DFT results

At the GW (G₀W₀@r2SCAN) level, a (110) slab of PbSn2S2Se (space group Cmc2_1, no. 36) (5.7 Å film) shows a calculated band gap of 3.01 eV. According to r2SCAN0, Ca7MgC16 (space group Fmmm, no. 69) has a calculated band gap of 4.17 eV.